1. Mn₅PdPt₄(111) surface [#12]: r2SCAN work function 4.27 eV
2. Mg₄HfPd₁₅ [#123]: r2SCAN shear modulus 47 GPa, Young's modulus 128 GPa
3. Hf₃ZrCrFeAl₆ [#156], double counting: fixed, bands: pbesol, kelvin: 600: PBEsol+DMFT at 600 K with a fixed double counting magnetic ions' share of the states at the poorer edge of the gap by DMFT, taken as 0 if there is no gap or a wide band sets it 0.00 %
4. CrIrSi₂ [#14], spin polarization neglected: r2SCAN formation energy -0.36 eV/atom
5. Li₄Mg₂CdNb₂S₉ [#12]: r2SCAN magnetic moment 0.00 μB/atom
6. HoPtAu(303̄2) surface [#189]: r2SCAN work function 3.81 eV
7. BaTaO₂N [#26], light: lamp, lifetime: 1, gap: HSE06, bands: semilocal, shift: -0.6: AMSET (on r2SCAN's bands) (remark: with an input set by hand) mobility of electrons in the cell 29.7 cm²/(V s), mobility of holes in the cell 24.1 cm²/(V s)
8. Sr₂Sc₂Se₅ [#2]: r2SCAN density 4.59 g/cm³, cohesive energy 4.80 eV/atom
9. Hf₃Si₅ [#189]: r2SCAN density 8.68 g/cm³, energy above competing phases 208 meV/atom, cohesive energy 5.74 eV/atom, states at Fermi level 0.50 per eV per atom
10. NbO₂F [#84]: r2SCAN magnetic moment 0.00 μB/atom
11. Sr₃GaSb₃ [#12], spin polarization neglected: r2SCAN calculated least direct gap 0.77 eV
12. Ti4Ta2C5 [C2/m]: r2SCAN+DMFT at 600 K with a fixed double counting magnetic ions' share of the states at the poorer edge of the gap by DMFT, taken as 0 if there is no gap or a wide band sets it 0.00 %
13. Y₂Sc₃Ni₃ [#99]: r2SCAN volume 19.7 Å³/atom
14. PdScTe₃ [#8]: r2SCAN+rVV10 density 6.70 g/cm³, energy above competing phases 22 meV/atom, cohesive energy 4.11 eV/atom, states at Fermi level 0.32 per eV per atom
15. Sr₃Sc₂O₇ [#139]: r2SCAN formation energy -3.01 eV/atom
16. Mn₂SiTe₄ [#82]: r2SCAN+rVV10 formation energy -0.33 eV/atom